TiInF$_4$ (P-43m), Pb replacing In (PbIn), substituted fraction x = 1/4 by GGA-PBEsol => net spin magnetic moment per cell 5.002 Bohr magnetons
Mg$_2$Cl$_3$Br (P3m1), neutral missing Cl atom (VCl) (site 2 of 3), simulation box of 24 atoms by PBE+D3(BJ) => net spin magnetic moment per cell 1.005 Bohr magnetons, largest on-site spin moment 0.034 Bohr magnetons
AlScY$_2$N$_4$ (R3m), C replacing N (CN) (next to 3 Al and 3 Y), substituted fraction x = 1/16 by r²SCAN => net spin magnetic moment per cell 1 Bohr magnetons, largest on-site spin moment 0.309 Bohr magnetons
InScN$_2$ (P3m1), Pb replacing In (PbIn) (site 1 of 3), substituted fraction x = 1/9 by GGA-PBEsol (remark: doubtful) => net spin magnetic moment per cell 0.246 Bohr magnetons, largest on-site spin moment 0.049 Bohr magnetons
NbVMoO8 (Cm), F substituting for O (site 5 of 8), 6.25% F by vdW-DF-cx (remark: doubtful: the cell isn't fully relaxed) => net spin magnetic moment per cell 0.339 Bohr magnetons, largest on-site spin moment 0.108 Bohr magnetons
MgZnSn2O6 (R3), In substituting for Sn (site 2 of 2), 1 in 8 by GGA-PBE => net spin magnetic moment per cell 1 Bohr magnetons, largest on-site spin moment 0.071 Bohr magnetons
cubic Mg$_2$Ge, neutral missing Ge atom (VGe), simulation box of 24 atoms by vdW-DF-C09 (remark: doubtful: a missing or small moment may come from starting with too little spin, or none) => net spin magnetic moment per cell 0.000 Bohr magnetons, largest on-site spin moment 0.000 Bohr magnetons
MoWSeTe$_3$ (P3m1), Bi replacing Mo (BiMo), substituted fraction x = 1/4 by rev-vdW-DF2 (remark: doubtful: the moment doesn't fit the electron count, so bands are partly filled on this k-mesh) => net spin magnetic moment per cell 0.793 Bohr magnetons, largest on-site spin moment 0.082 Bohr magnetons
GaSe, Zn replacing Ga (ZnGa) in a sheet, substituted fraction x = 1/18 by DFT-LDA (remark: doubtful) => net spin magnetic moment per cell 0.000 Bohr magnetons, largest on-site spin moment 0.000 Bohr magnetons
tetragonal WO$_3$ (P4/ncc), Nb replacing W (NbW), substituted fraction x = 1/8 by GGA-PBEsol (remark: doubtful) => net spin magnetic moment per cell 0.496 Bohr magnetons, largest on-site spin moment 0.048 Bohr magnetons
defect chalcopyrite Ga$_2$CdSe$_4$, neutral missing Ga atom (VGa) (site 1 of 2), simulation box of 35 atoms by GGA-PBE => net spin magnetic moment per cell 1 Bohr magnetons, largest on-site spin moment 0.121 Bohr magnetons
AlSc$_4$N$_5$ (C2/m), neutral missing Sc atom (VSc) (site 1 of 2), simulation box of 30 atoms by GGA-PBE (remark: doubtful) => net spin magnetic moment per cell 1.069 Bohr magnetons